Simulation summary

With PBEsol, we obtain for ordered In$_{0.2}$Ga$_{0.8}$P$_{0.6}$Sb$_{0.4}$ (space group Cm) a density of 5.007 g/cm3, an average nearest-neighbor distance of 2.435 Å, a unit cell dimension a of 13.52 Å, a b of 4.095 Å, a lattice constant c of 10.02 Å and an angle β between the conventional lattice vectors a and c of 119.3 °.